amorphous HfO$_2$ with 6.7 OH per 100 Å² of surface, reaction Hf(NMe2)4 → HfC8H24N4(H)* (in which the surface's O-H bond parts, with what it took from the surface in brackets; Hf(NMe2)4 = tetrakis(dimethylamido)hafnium) at a full inhibitor layer of benzotriazole (bound by benzotriazole + OH* → C6H4N3* + H2O; 4.2 per nm²), 1.19 nm² cell, gas at 10 Pa / transition-state theory on rev-vdW-DF2//r2SCAN+rVV10 (remark: not checked against measurements; a product has no bond to the surface, and might desorb; includes a rearrangement of the surface; one patch of a glass that a learned potential made; other bonds change too; the inhibitors move aside, over an unknown barrier; with estimated vibrations) / log10 of the net rate per site in s⁻¹, ignoring competing reactions (150 °C): -27.9 / log10 of the net rate per site in s⁻¹, ignoring competing reactions (250 °C): -23.6 / log10 of the net rate per site in s⁻¹, ignoring competing reactions (350 °C): -20.7